First-principles data

Q: What does r²SCAN+rVV10 give for La6FeTe2 (space group P-62m)?
A: The cell volume per atom is 30.8 Å³/atom.

Task: estimate the r2SCAN result for CoCu3Ga6 (space group P3m1).
Answer: cell volume per atom 14.3 Å³/atom

Task: estimate the r2SCAN result for Y$_4$RuSe$_3$ (space group Cmmm, No. 65).
Answer: cell volume per atom 24.4 Å³/atom

Task: estimate the r2SCAN result for La$_2$AgAu$_3$In$_4$ (space group P$\bar{4}$m2, No. 115).
Answer: cell volume per atom 24.2 Å³/atom

Task: estimate the r2SCAN result for La$_3$FeC$_4$ (space group C2/m, No. 12).
Answer: cell volume per atom 17.3 Å³/atom

Task: estimate the r2SCAN result for ScNiIr2B (space group P4/mmm).
Answer: cell volume per atom 13.2 Å³/atom

Q: What does r2SCAN give for Hf$_2$NiSn (space group P2$_1$/m, No. 11)?
A: The cell volume per atom is 19.4 Å³/atom.

Q: What does r2SCAN give for Ba$_4$Cd$_3$Tl (space group I4/mmm, No. 139)?
A: The cell volume per atom is 38.1 Å³/atom.

Task: estimate the r2SCAN result for VCu5Zn4 (space group P4/mmm).
Answer: cell volume per atom 12.6 Å³/atom

Q: What does r²SCAN+U+rVV10 give for Mn2PtI8 (space group C2/m)?
A: The cell volume per atom is 37.6 Å³/atom.

Q: What does r2SCAN give for KTlCr$_2$O$_8$ (space group P$\bar{3}$, No. 147)?
A: The cell volume per atom is 15.6 Å³/atom.

Task: estimate the r²SCAN+U result for LaAcCr$_2$O$_8$ (space group I$\bar{4}$m2, No. 119).
Answer: cell volume per atom 15.6 Å³/atom